| formula | space group | method | result |
|---|---|---|---|
| Sn2 Ta1 Ti3 | Cmmm | r2SCAN meta-GGA | product of resistivity and electron mean free path along the least favourable axis 23.2 ×10⁻¹⁶ Ω m²; transport spin polarization Pt 26 % |
| Bi1 Mg2 | I4/mmm | r2SCAN meta-GGA | product of resistivity and electron mean free path along the least favourable axis 38.3 ×10⁻¹⁶ Ω m² |
| Zr2Rh3Si | R-3m | r2SCAN meta-GGA | product of resistivity and electron mean free path along the least favourable axis 17.1 ×10⁻¹⁶ Ω m² |
| C2 Fe17 La2 | C2/m | r2SCAN meta-GGA | product of resistivity and electron mean free path along the least favourable axis 35.4 ×10⁻¹⁶ Ω m²; transport spin polarization Pt 48 % |
| In5 Mg1 Sc2 | Amm2 | r2SCAN meta-GGA | product of resistivity and electron mean free path along the least favourable axis 19.0 ×10⁻¹⁶ Ω m² |
| Cr1 Nb1 Zr1 | Imma | r2SCAN meta-GGA | product of resistivity and electron mean free path along the least favourable axis 24.4 ×10⁻¹⁶ Ω m² |
| In3 Mo1 Zr4 | P4/mmm | r2SCAN meta-GGA | product of resistivity and electron mean free path along the least favourable axis 84.9 ×10⁻¹⁶ Ω m² |
| YNi4ZnSn2 | R-3m | r2SCAN meta-GGA | product of resistivity and electron mean free path along the least favourable axis 20.2 ×10⁻¹⁶ Ω m² |
| Bi1 Te1 U1 | P4/nmm | r2SCAN+rVV10 | product of resistivity and electron mean free path along the least favourable axis 172 ×10⁻¹⁶ Ω m²; transport spin polarization Pt -73 % |
| Mg3 Rh2 Sc3 | P-62m | r2SCAN meta-GGA | product of resistivity and electron mean free path along the least favourable axis 24.0 ×10⁻¹⁶ Ω m² |
| Ag1 Au1 Ca4 N1 | Cmcm | r2SCAN meta-GGA | product of resistivity and electron mean free path along the least favourable axis 43.7 ×10⁻¹⁶ Ω m² |
| Ag1 Ba2 O6 Rh1 | I4/m | r2SCAN meta-GGA | product of resistivity and electron mean free path along the least favourable axis 494 ×10⁻¹⁶ Ω m²; transport spin polarization Pt 9 % |
| In1 Rh1 Tm1 | P-62m | r2SCAN meta-GGA | product of resistivity and electron mean free path along the least favourable axis 25.7 ×10⁻¹⁶ Ω m² |
| Sr4PdIn3 | Pmm2 | r2SCAN meta-GGA | product of resistivity and electron mean free path along the least favourable axis 93.7 ×10⁻¹⁶ Ω m² |
| Mg2NiRh2PdZn2 | P-4m2 | r2SCAN meta-GGA | product of resistivity and electron mean free path along the least favourable axis 14.4 ×10⁻¹⁶ Ω m² |
| Ba1 La1 Pd2 Sn4 | Amm2 | r2SCAN meta-GGA | product of resistivity and electron mean free path along the least favourable axis 40.2 ×10⁻¹⁶ Ω m² |
| S1 Se1 Te2 Y4 | P2/m | r2SCAN+rVV10 | product of resistivity and electron mean free path along the least favourable axis 90.3 ×10⁻¹⁶ Ω m² |
| Au1 Se1 | C2/c | r2SCAN meta-GGA | product of resistivity and electron mean free path along the least favourable axis 92.6 ×10⁻¹⁶ Ω m² |
| Al1 Au1 Hf2 | P4/mmm | r2SCAN meta-GGA | product of resistivity and electron mean free path along the least favourable axis 20.8 ×10⁻¹⁶ Ω m² |
| TiRh3Ga2 | P4/mmm | r2SCAN meta-GGA | product of resistivity and electron mean free path along the least favourable axis 16.0 ×10⁻¹⁶ Ω m² |
| Ca1 Ga4 Pt2 Sc1 | Amm2 | r2SCAN meta-GGA | product of resistivity and electron mean free path along the least favourable axis 19.1 ×10⁻¹⁶ Ω m² |
| Al3 Ti12 Zn1 | P4/mmm | r2SCAN meta-GGA | product of resistivity and electron mean free path along the least favourable axis 19.4 ×10⁻¹⁶ Ω m² |
| Ge2 In2 La3 Pt4 | P-3m1 | r2SCAN meta-GGA | product of resistivity and electron mean free path along the least favourable axis 188 ×10⁻¹⁶ Ω m² |
| Ca2 Ga4 Ir1 Zn3 | P-4m2 | r2SCAN meta-GGA | product of resistivity and electron mean free path along the least favourable axis 32.2 ×10⁻¹⁶ Ω m² |